Se4I4Br3Cl (P1); rVV10; isotropic shear modulus μ (Hill approximation) 4.30 GPa; E_VRH 11.58 GPa; maximum zone-centre phonon frequency ω_max of the modelled cell 238.1 1/cm; energy relative to the composition-weighted average of SeICl and SeIBr in their P1 forms 1.499 meV/atom; VRH Poisson's ratio 0.346
γ'-MoC; PET-OMat-S (machine-learned potential) (remark: without LO-TO splitting); highest optical phonon frequency at Γ 708 1/cm
LuRhF6 (R-3); PBEsol (remark: doubtful: two programs disagree under PBEsol); electron effective mass m* 1.57 m0
TiSeTe (P3m1); rVV10; DOS near EF (about ±0.2 eV) 0.451 states/eV per atom; average electron speed at the Fermi level 3.088 10⁵ m/s
CoPt3Si8 (Pm-3m); r2SCAN-L; DOS near EF (about ±0.4 eV) 0.203 states/eV per atom; energy relative to the composition-weighted average of CoSi2 and PtSi2 in their Fm-3m forms -11.77 meV/atom
Ag3TaSSe3 (R3m), (0001) in-plane biaxial strain of -2.25%, no out-of-plane cell relaxation; r2SCAN; low-frequency dielectric constant 5.4
LaPdCo4 (Cmmm); PBEsol; DOS near EF (about ±0.2 eV) 1.241 states/eV per atom; spin polarization near the Fermi level -70.63 %; largest atomic spin magnetic moment 1.569 μ_B
ZnSnP2 (P-4m2), +1% biaxial strain in the (001) plane; r2SCAN; E_strain 1.590 meV/atom; avg. in-plane stress (+ = tension) 1.161 GPa